DFT results

compound	symmetry	case	theory	remark	result
Ba5Cd	C2/m	-	r2SCAN	-	volume 56.1 Å³ per atom
K2InH5 (potassium indium hydride)	P4/mmm	-	vdW-DF-cx	without LO-TO splitting	highest zone-center phonon frequency 1388 cm⁻¹
W3Ir intermetallic	Pm-3n	-	MACE-MPA-0 (machine-learned potential)	-	bulk modulus 402 GPa
FePdCu2 intermetallic	I-4m2	-	LDA	-	density of states within about 0.2 eV of the Fermi level 0.835 states/eV per atom; mean Fermi velocity 2.863 10⁵ m/s; spin polarisation near the Fermi level -64.61 %; shear modulus (Hill average) 65.73 GPa; Young's modulus (Hill average) 177.8 GPa; elastic constant C11 242.1 GPa
GaSiO3	P-31m	-	MACE-MPA-0 (machine-learned potential)	-	elastic constant C44 34.56 GPa; Poisson's ratio (Hill average) 0.296; longitudinal speed of sound in a polycrystal 7.437 km/s; transverse speed of sound in a polycrystal 4.003 km/s; elastic Debye temperature 584.6 K
CuLuP2Se6	P-31c	-	PET-OMAD-S+D3(BJ) (machine-learned potential)	-	formation energy -0.43 eV per atom
AuYOS	Cmme	-	r2SCAN	doubtful	hole mass (harmonic mean over directions) 0.333 m_e
ZrPd2Si3 (zirconium palladium silicide)	I4/mmm	-	MACE-MPA-0 (machine-learned potential)	-	lowest optical phonon at the zone centre (negative if imaginary) -143.2 cm⁻¹
C4H6N2Te2Ge	Pmmn	at 1 gigapascals	rVV10	-	volume 14.7 Å³ per atom
MnFe2Co4Pt2 intermetallic	P3m1	-2% (0001) biaxial strain	HSE06	-	calculated band gap 0.00 eV
Al6C3N2	R-3m	at 3 gigapascals	r2SCAN	-	change in volume -1.620 %
HfTi2Cr2N5 (hafnium titanium chromium nitride)	R3m	R3m ordering, 10% unlike pairs	r2SCAN	not the ground state; doubtful	volume 9.7 Å³ per atom